First-principles data

When Hf on W's site in free-standing monolayer 2H-WSe2 is calculated with hybrid DFT (HSE06) (remark: the spin is unsure; such sites, shapes and spins missed their lab check), the overall spin moment when the charge is +1 is 3 μB and the overall spin moment when the charge is 0 is 2 μB. When the Os adatom defect in free-standing monolayer MoTe2 (2H phase) is calculated with hybrid DFT (HSE06) (remark: the same atoms are lower as another defect; such sites, shapes and spins missed their lab check), the overall spin moment when the charge is +1 is 3 μB, the distance from Os to the nearest Te atom, charge state q = +1 is 2.53 Å, the Δz of Os above the outermost atomic plane (q = +1) is 1.36 Å, the net atomic charge of Os from Bader analysis, charge state +1 is -0.06 e, the overall spin moment when the charge is 0 is 2 μB and the distance from Os to the nearest Te atom, charge state q = 0 is 2.49 Å. We ran r²SCAN+rVV10 on single Ir atom on suspended single-layer 1T-SnS2 with one V_S in the top face (landing site when arriving from above) and found that its net spin magnetization is 1 μB. When V_O defect in the interface region of HfO2 on Si(001) (0.3 Å inside amorphous HfO2 from interface 1 between HfO2 and the upper (001) surface of Si, site with 1 Hf + 2 Si coordination) is calculated with hybrid DFT (HSE06) (remark: one site in one model), the total spin magnetic moment (q = +2) is 0.00 μB and the d_min(Si-Hf) across the vacancy, q = +2 is 4.24 Å. We ran hybrid DFT (HSE06) on a Ga dangling bond (backed by three N) with Ge in place of the Ga near the interface of Al2SiO5 on GaN(0001) (Ga-face GaN(0001)/Al2SiO5, interface no. 1, 0.8 Å on the GaN side) (remark: one site in one model) and found that its total spin magnetic moment (q = 0) is 0.00 μB, its shortest bond distance from the Ge atom, to a neighbouring N, charge state 0 is 2.022 Å and its atomic charge of Ge in the intrinsic atomic orbital basis, charge state 0 is 0.67 e. We ran hybrid DFT (HSE06) on interstitial Mo inside the layer in free-standing monolayer MoS2 (2H) under 4% biaxial tension (remark: such sites, shapes and spins missed their lab check) and found that its overall spin moment when the charge is +1 is 1 μB and its overall spin moment when the charge is 0 is 0.0 μB. We ran hybrid DFT (HSE06) on an O vacancy with added 2 H near the interface of amorphous HfO2 on amorphous InGa3Zn2O8 (1.0 Å into the amorphous HfO2 from interface 1) (remark: one site in one model; the passivant doesn't stay bonded at the defect) and found that its total spin magnetic moment (q = +3) is 1 μB and its highest Hirshfeld atomic spin density, on Hf, q = +3 is 0.41 μB. We ran RPBE-D3(0) on r²SCAN+rVV10 geometries on one H atom on unsupported pristine single-layer graphene (at the transition state for permeation) (remark: the spin state depends on the k-mesh) and found that its total magnetic moment μ_tot (spin contribution) is 0.00 μB. When a Si dangling bond (backed by three O) near the interface of SiO2 on Si(001) under 1.5% biaxial tension (distance from interface 2 into the amorphous SiO2: 3.6 Å) is calculated with hybrid DFT (HSE06) (remark: one site in one model), the total spin magnetic moment (q = 0) is 1 μB, the shortest bond distance from the Si atom, to a neighbouring O, charge state 0 is 1.626 Å, the atomic charge of Si in the intrinsic atomic orbital basis, charge state 0 is 1.40 e and the highest Hirshfeld atomic spin density, on Si, q = 0 is 0.70 μB. We ran DFT (r2SCAN) on an excess Ga atom in a SiC:H dielectric with 42% H (charge +1 e, most stable site in each amorphous cell, cell-averaged) (remark: the glass is a bond-switching model) and found that its net spin magnetization is 0 μB. We ran hybrid DFT (HSE06) on an O vacancy near the interface of orthorhombic Hf0.5Zr0.5O2(100) on amorphous SiO2 (3.0 Å into the orthorhombic Hf0.5Zr0.5O2 from interface 1, at a site bonded to 2 Hf + 2 Zr) (remark: one site in one model) and found that its total spin magnetic moment (q = 0) is 0.00 μB and its minimum hafnium–hafnium separation across the vacancy in the 0 charge state is 3.44 Å. When one H atom on free-standing monolayer h-BN with a four-atom hole (one N and its three neighbours) whose 6 rim atoms are replaced by O (in its as-landed position) is calculated with r²SCAN+rVV10, the total magnetic moment μ_tot (spin contribution) is 1 μB.